Calculated properties

wurtzite Al$_{0.75}$Sc$_{0.25}$N(0001) film sandwiched between two V(110) electrodes under short-circuit boundary conditions, N = 8 cation planes, ordered supercell with zigzag chains of the less abundant cation, bcc V adapted to the film's in-plane lattice, single domain by r2SCAN+rVV10 (remark: the same calculation in HSE06 missed its lab check; the electrode is strained by up to 5.3%; an interface reacted) → electron barrier (interface that the polarization points away from) 1.14 eV, electron barrier (interface that the polarization points toward) 1.74 eV, hole barrier (interface that the polarization points away from) 3.03 eV, hole barrier (interface that the polarization points toward) 2.43 eV
W substituting for Al at the Al$_{3}$Sc(111)/Ta-terminated WC-type TaN(0001) coincidence interface, one solute atom per 0.87 nm², with TaN strained -1.6% and -1.6% to fit a 1:4 surface-cell match at 0° rotation by r2SCAN (remark: not checked against measurements; an idealized interface, with no sites tried inside the TaN; the host has moments that may be an artifact; the conductor would break within itself first) → free-surface segregation energy from a substitutional site in bulk Al3Sc (negative if bound) (solute on the TaN fracture surface) 1.74 eV
cubic ordered Ga$_{0.75}$Al$_{0.25}$P in P-43m, No. 215, oxygen incorporated on the phosphorus sublattice (O$_\text{P}$), ordered alloy by HSE06 → distance from the O atom to its nearest neighbour, Al (charge +1) 1.87 Å, displacement of the O atom from the lattice site (charge +1) 0.38 Å, distance from the O atom to its nearest neighbour, Al (charge 0) 1.85 Å, displacement of the O atom from the lattice site (charge 0) 0.55 Å, distance from the O atom to its nearest neighbour, Al (charge -1) 1.74 Å, displacement of the O atom from the lattice site (charge -1) 0.87 Å
β-Si3N4(0001) with 6.0 NH2 and 6.0 NH per nm², C atom (in C5HF6O2, which has no bond to the surface; bonded to O and 2 C; one of 2 alike) of reacted hexafluoroacetylacetone (enol) (split into C5HF6O2 (with no bond to the surface) and H (on N)), coverage 0.67 per nm² by HSE06 ΔSCF on r2SCAN+rVV10 geometries (remark: not checked against measurements; other products may be lower; less sure, as electrons probably drifted into a level that the hole pulls down) → core-level C 1s binding-energy shift (relative to C bonded to O and 2 C in gaseous Hhfac, a mean over 2 such atoms) -3.40 eV